compound, symmetry, case, functional, remark, result
cubic SrTiO3, -, Al_i center, r2SCAN with HSE06 band edges, a further charge may be stable; a lower state may be missing, most positive stable charge 3 e; q_min (lowest stable charge state) 0.00 e
2H-WSe2, P63/mmc, interstitial Zn, DD-RSH-CAM, a further charge may be stable; a lower state may be missing; this method missed its lab check, most positive stable charge 2 e; q_min (lowest stable charge state) 0.00 e
β-YF3, -, Ge_Y center, DD-RSH-CAM, this method missed its lab check, most positive stable charge 1 e
3C-SiC, F-43m, Ir on C's site, DD-RSH-CAM, -, most positive stable charge 1 e; q_min (lowest stable charge state) 0.00 e
CuAu-I GaAlAs2, -, "Ti_i center, atomically ordered alloy", DFT-HSE06, a lower state may be missing; a further charge may be stable; this method missed its lab check, most positive stable charge 2 e; q_min (lowest stable charge state) 0.00 e
monoclinic InAl7N8, No. 8, "Ni_i center, atomically ordered alloy", DFT-HSE06, a lower state may be missing; this method missed its lab check, most positive stable charge 2 e; q_min (lowest stable charge state) 0.00 e
wurtzite GaN, P63mc, interstitial Pt, DFT-HSE06, a lower state may be missing; a further charge may be stable; a charge may not be stable; this method missed its lab check, most positive stable charge 4 e
bixbyite In2O3, No. 206, C_O center, DFT-HSE06, a further charge may be stable, most positive stable charge 4 e; q_min (lowest stable charge state) 0.00 e